chalcopyrite SnZnAs$_{2}$ by r²SCAN+rVV10 -> r2SCAN-BTE phonon thermal conductivity at 300 K, maximised over all directions 18.68 W/(m·K)
Sc3InS6 [C2/c], temperature: 300 by r²SCAN+rVV10 -> r2SCAN-BTE phonon thermal conductivity at 300 K, maximised over all directions 2.76 W/(m·K), Tr(κ$_{L}$)/3 of the isotopically pure material at 300 K (BTE, r2SCAN functional) 2.54 W/(m·K), proportion of heat-carrying phonon scattering due to four-phonon interactions in an r2SCAN BTE calculation at 300 K 6.7 %, phonon mean free path at 50% cumulative lattice thermal conductivity at 300 K (BTE, r2SCAN) 39.3 nm, lattice thermal conductivity along the a axis at 300 K from the Boltzmann transport equation with r2SCAN 2.40 W/(m·K), component of the lattice thermal conductivity tensor along b at 300 K (DFT-r2SCAN, BTE) 2.51 W/(m·K)
RuSi$_{2}$ [Cmce] by DFT-r2SCAN -> r2SCAN-BTE phonon thermal conductivity at 300 K, maximised over all directions 21.37 W/(m·K)
AlTe [P6$_{3}$/mmc] by r²SCAN+rVV10 -> r2SCAN-BTE phonon thermal conductivity at 300 K, maximised over all directions 24.10 W/(m·K)
ScSI [Pmmn] by r²SCAN+rVV10 -> r2SCAN-BTE phonon thermal conductivity at 300 K, maximised over all directions 6.72 W/(m·K)
Zn2SnSiP4 [I-4] by DFT-r2SCAN -> r2SCAN-BTE phonon thermal conductivity at 300 K, maximised over all directions 28.95 W/(m·K)
CaAl9HfO15(BO3) [P63/m] by DFT-r2SCAN -> r2SCAN-BTE phonon thermal conductivity at 300 K, maximised over all directions 7.89 W/(m·K)
Sc2TiO5 [Cmc21] by DFT-r2SCAN -> r2SCAN-BTE phonon thermal conductivity at 300 K, maximised over all directions 9.47 W/(m·K)
Be2C [Fm-3m] by r²SCAN+rVV10 -> r2SCAN-BTE phonon thermal conductivity at 300 K, maximised over all directions 110.95 W/(m·K)
TaCuO$_{3}$ [R$\bar{3}$c], temperature: 300 by DFT-r2SCAN -> r2SCAN-BTE phonon thermal conductivity at 300 K, maximised over all directions 4.86 W/(m·K), Tr(κ$_{L}$)/3 of the isotopically pure material at 300 K (BTE, r2SCAN functional) 4.53 W/(m·K), proportion of heat-carrying phonon scattering due to four-phonon interactions in an r2SCAN BTE calculation at 300 K 19.9 %, phonon mean free path at 50% cumulative lattice thermal conductivity at 300 K (BTE, r2SCAN) 6.7 nm, lattice thermal conductivity along the a axis at 300 K from the Boltzmann transport equation with r2SCAN 4.35 W/(m·K), component of the lattice thermal conductivity tensor along b at 300 K (DFT-r2SCAN, BTE) 4.35 W/(m·K)
Al$_{2}$S$_{3}$ [R$\bar{3}$c] by r²SCAN+rVV10 -> r2SCAN-BTE phonon thermal conductivity at 300 K, maximised over all directions 13.67 W/(m·K)
RaMg$_{2}$As$_{2}$O$_{8}$ [R$\bar{3}$] by DFT-r2SCAN -> r2SCAN-BTE phonon thermal conductivity at 300 K, maximised over all directions 4.44 W/(m·K)